First-principles data

At the r2SCAN meta-GGA level, TmCo₃B₂ (P6/mmm) (remark: 4f moments left out) shows a magnetization M of 0.05 μB per atom.
At the r2SCAN meta-GGA level, RbNb4O5F (P4/mmm) shows a magnetization M of 0.00 μB per atom.
At the r2SCAN+rVV10 level, TlFeSe₂ (Fdd2) shows a magnetization M of 0.00 μB per atom.
At the HSE06 hybrid DFT level, La₂HgO₂S₂ (P4₂/nmc) shows a magnetization M of 0.00 μB per atom.